Compound, Space group, System, Functional, Remark, net spin moment [μ_B/atom], measured
(100)-oriented MnGaGe surface, No. 139, 7.8 Å thick film, r²SCAN, -, 1.16, -
YTiO3, No. 161, -, HSEsol, -, 0.20, "YTiO3 (phase not stated): saturation moment per atom 0.168 μB (single crystal, 4.2 K)"
(100)-oriented HfZrCoSi2 surface, No. 119, 3.8 Å thick film, GGA-PBEsol, -, 0.00, -
Ti4Cu5Ag, No. 65, -, r²SCAN, -, 0.29, -
(110)-oriented MnFe3Ni surface, No. 107, 9.8 Å thick film, GGA-PBEsol, doubtful, 1.46, -
PuB12, Fm-3m, "(001) surface, 7.4 Å film", PBEsol+SOC, -, 0.33, -
(11-20)-oriented LaNiO6I surface, No. 149, 10.4 Å thick film, SOGGA, -, 0.11, -
USbS, No. 129, -, PBEsol+SOC, -, 0.67, -
(311)-oriented L12 VCo3 surface, -, 5.2 Å thick film, r²SCAN, doubtful, 0.65, -
Na2ZnCuF6, No. 38, -, GGA-PBEsol, -, 0.10, -
(110)-oriented Ni8Sb surface, No. 139, 10.6 Å thick film, r²SCAN, -, 0.40, -
(001)-oriented YCo2In surface, No. 51, 14.1 Å thick film, HISS, -, 0.87, -